DFT results

Compound	Space group	System	Functional	Result
wurtzite aluminum nitride	P6_3mc	(V_{Al} + Si_{Al}) complex, C1 geometry, q = -2	r²SCAN	length of the shortest Si–N bond at the defect center 1.679 Å; total spin magnetic moment 0 μB
zinc-blende boron nitride	-	(V_{B} + Si_{B}) complex, q = -2, point group Cs	PBEsol at r2SCAN's lattice	length of the shortest Si–N bond at the defect center 1.609 Å